Crystal, System, Functional, Remark, Result
chd adsorbed on Rh(111) precovered with 6.0 Cl per nm², "1.01 nm² cell, chd: 1,3-cyclohexadiene", r2SCAN+rVV10//rev-vdW-DF2, the same calculation in rev-vdW-DF2 missed its lab check on clean surfaces; the slab's lower magnetic state isn't used, E_ads (negative if bound) -1.48 eV; change in adsorption energy relative to the clean surface (positive = weaker binding) 1.33 eV
RuCl₂(CO)₃ on Al/Ru(0001) at an Al precoverage of 13.8 atoms/nm², surface cell area 1.02 nm², rev-vdW-DF2, this method missed its lab check on clean surfaces; an adsorbed state may be short-lived; it may split as it lands, E_ads (negative if bound) -3.50 eV; change in adsorption energy relative to the clean surface (positive = weaker binding) 1.33 eV
Al(CH3)ClF adsorbed on Al-terminated D023-ZrAl3(110), -, optB88-vdW//rev-vdW-DF2, the same calculation in rev-vdW-DF2 missed its lab check, "E_ads (negative if bound) -1.99 eV; ΔE_form, energy zero set by solid Al and CH₄, HCl, HF and H₂ gases -4.06 eV"
adsorbed N₂ on Ir(111) with preadsorbed CH₂CHCH₂ at 2.9 per nm², surface cell area 1.03 nm², RPBE//rev-vdW-DF2, the same calculation in rev-vdW-DF2 missed its lab check on clean surfaces, E_ads (negative if bound) 0.23 eV; change in adsorption energy relative to the clean surface (positive = weaker binding) 0.40 eV
"N₂ adsorbed on (112)-oriented, Si-terminated tetragonal WSi₂ after predeposition of 14.5 Si atoms per nm²", surface cell area 1.24 nm², optB88-vdW//rev-vdW-DF2, the same calculation in rev-vdW-DF2 missed its lab check on clean surfaces; the surface itself rearranges; the layer rearranges into a lower form than its reference; an adsorbed state may be short-lived; the search may have missed a lower arrangement of the layer, E_ads (negative if bound) -0.36 eV; change in adsorption energy relative to the clean surface (positive = weaker binding) -0.20 eV
H₂ adsorbed on GaN(0001) with NH₂ on 3/4 of the top Ga atoms and NH₃ on the remaining 1/4, "adsorbed without dissociation, 0.95/nm²", r2SCAN+rVV10, not checked against measurements; the slab has an unscreened polarization field, adsorption energy E_ads (negative = exothermic) -0.05 eV
"iPrOH adsorbed on aminated monoclinic HfO2(001), with 3.8 bridging NH2 and 3.8 bridging OH per nm²", "adsorbed without dissociation, 0.95/nm²", rev-vdW-DF2//r2SCAN+rVV10, "not checked against measurements; the surface is metastable, as it has a lower form", adsorption energy E_ads (negative = exothermic) -0.97 eV
adsorbed MoBr₄ on Mo(110) with preadsorbed C₂H₅ at 3.6 per nm², surface cell area 1.12 nm², optB88-vdW//rev-vdW-DF2, the same calculation in rev-vdW-DF2 missed its lab check on clean surfaces; an adsorbed state may be short-lived, E_ads (negative if bound) -4.86 eV
CH3CH(CH3)CH(CH3)CH3 adsorbed on Al/Ru-terminated RuAl(110), -, RPBE//rev-vdW-DF2, the same calculation in rev-vdW-DF2 missed its lab check, E_ads (negative if bound) 0.24 eV; formation energy with CH₄(g) and H₂(g) as reference states 4.31 eV